DFT results

At the r2SCAN meta-GGA level, monoclinic GaTaSeCl4 (#5) shows a computed min. direct gap of 2.154 eV. According to DFT-LDA, trigonal ordered AlP0.875As0.125 (#156) has a computed bandgap energy of 1.59 eV. At the r2SCAN meta-GGA level, Ga4SiGe3O14 (R-3m) shows an E_f of -1.87 eV atom⁻¹. According to SCAN+rVV10, trigonal PtSn2Te6 (#164) has an E_f of -0.22 eV atom⁻¹. According to EV93, rhombohedral LaNaSSe (#160) has a computed bandgap energy of 2.78 eV. According to optPBE-vdW, KAuGe2 (P4/mmm) has a lowest q = 0 optical phonon frequency ν_opt (minus sign if imaginary) of -82.76 cm⁻¹. According to MACE-MPA-0 (machine-learned potential), tetragonal ZrTi4N4 (#87) (-4.5% biaxial strain in (001), no Poisson relaxation) has a strain energy per atom of 93.90 meV/atom and a half-trace of the in-plane stress tensor (compression negative) of -33.63 GPa. At the GGA-PBEsol level, orthorhombic ZnNiLa2 (#38) (+3% (001) biaxial strain) shows a density of states within about 0.2 eV of the Fermi energy of 1.034 states/eV per atom, a mean Fermi speed of 2.346 10⁵ m/s, a strain energy per atom of 7.602 meV/atom and a half-trace of the in-plane stress tensor (compression negative) of 1.775 GPa. According to HSE06 hybrid DFT, monoclinic ordered PbS0.6Te0.4 (#12) has a computed min. direct gap of 1.044 eV. At the HSE06 hybrid DFT level, trigonal AlGa3N3As (#156) (remark: without LO-TO splitting) shows a top zone-centre optical mode of 740 cm⁻¹. At the HSE06+D3 level, rhombohedral ordered Zr0.75Ti0.25F2 (#160) shows a maximum zone-centre phonon frequency ω_max of the modelled cell of 496.6 cm⁻¹ and a TiF2–ZrF2 mixing energy (R3m endmembers as reference) of 13.09 meV/atom. According to vdW-DF3-opt2, tetragonal NiFeZr4 (#97) has a mean atomic volume of 18.0 Å^3/atom. According to DFT-LDA, Sn13C (I-4m2) has a mean atomic volume of 30.0 Å^3/atom. At the DFT-LDA level, tetragonal TiSi (#123) (remark: doubtful) shows a density of states within about 0.2 eV of the Fermi energy of 0.512 states/eV per atom. At the GGA-PBEsol level, hexagonal TiWC2 (#174) shows a density of states within about 0.4 eV of the Fermi energy of 0.622 states/eV per atom, a Hill-averaged shear modulus GH of 66.76 GPa, an isotropic Young's modulus in the Voigt–Reuss–Hill (VRH) scheme of 185.3 GPa, a second-order elastic constant C11 of 304.2 GPa, a second-order elastic constant C12 of 239.6 GPa and a second-order elastic constant C13 of 234.0 GPa. According to PBEsol+SOC, monoclinic ordered Cd0.75Zn0.25S0.75Te0.25 (#6) (-0.5% (010) biaxial strain) has a computed min. direct gap of 0.585 eV. According to GGA-PBEsol, hexagonal CoTiGe (#194) (fixed MnCoGe cell) has a lowest q = 0 optical phonon frequency ν_opt (minus sign if imaginary) of 126.7 cm⁻¹. According to HSE06 hybrid DFT, tetragonal Al3Cu3NbTa (#99) (-1.5% (001) biaxial strain) has a computed bandgap energy of 0.00 eV. At the PET-MAD-S 1.6 (machine-learned potential) level, Na2InI3 (Immm) (remark: without LO-TO splitting) shows a top zone-centre optical mode of 140 cm⁻¹. At the vdW-DF-C09 level, cubic CuBa4 (#221) shows an E_f of 0.21 eV atom⁻¹. At the HSE06 hybrid DFT level, triclinic PbCd2S2Se (#1) shows a computed min. direct gap of 1.881 eV. According to WC, trigonal Ag2BaTe2 (#164) has a mean atomic volume of 29.7 Å^3/atom. At the GGA-PBEsol level, tetragonal V2ZrN (#129) shows a density of states within about 0.2 eV of the Fermi energy of 0.835 states/eV per atom, a Hill-averaged shear modulus GH of 72.62 GPa, an isotropic Young's modulus in the Voigt–Reuss–Hill (VRH) scheme of 196.2 GPa, a second-order elastic constant C11 of 357.0 GPa, a second-order elastic constant C12 of 198.2 GPa and a second-order elastic constant C13 of 127.3 GPa. At the r2SCAN meta-GGA level, TaAgZn2 (P4mm) shows a phonon resistivity ρph perpendicular to c at T = 300 K of 9.235 μΩ·cm, an e-ph resistivity at 300 K (I ∥ c) of 15.42 μΩ·cm, a λep of 0.248 and an electron MFP at 300 K of 13.37 nm. At the PET-OMAD-S (machine-learned potential) level, trigonal ordered AlP0.5As0.5 (#156) (-1.2% (0001) biaxial strain) (remark: without LO-TO splitting) shows a top zone-centre optical mode of 421 cm⁻¹. According to GGA-PBEsol, CrTiSi3C5 (P3m1) (+1% biaxial strain in the (0001) plane) has a total magnetic moment per atom of 0.20 μ_B/atom. At the r2SCAN meta-GGA level, trigonal TlSbTeO6 (#149) (remark: without LO-TO splitting) shows a top zone-centre optical mode of 676 cm⁻¹. At the GGA-PBEsol level, YPd5Ga (P4/mmm) shows a density of states within about 0.2 eV of the Fermi energy of 0.393 states/eV per atom, a Hill-averaged shear modulus GH of 49.72 GPa, an isotropic Young's modulus in the Voigt–Reuss–Hill (VRH) scheme of 134.1 GPa, a second-order elastic constant C11 of 193.4 GPa, a second-order elastic constant C12 of 121.9 GPa and a second-order elastic constant C13 of 126.6 GPa. At the r2SCAN meta-GGA level, TiPtPdZn (I-4m2) (on the lattice of ScPtPdZn) shows a phonon resistivity ρph perpendicular to c at T = 300 K of 58.91 μΩ·cm, an e-ph resistivity at 300 K (I ∥ c) of 79.28 μΩ·cm, a λep of 0.316 and an electron MFP at 300 K of 5.171 nm. At the HSE06 hybrid DFT level, orthorhombic ordered CsPbCl2.5Br0.5 (#38) shows a computed bandgap energy of 2.95 eV. At the GGA-PBEsol level, triclinic Al2Sr2Si2PN5 (#1) shows a low-frequency dielectric constant of 14.6. According to HSE06 hybrid DFT, CaAuNiGe2 (I-4m2) has a mean atomic volume of 18.5 Å^3/atom.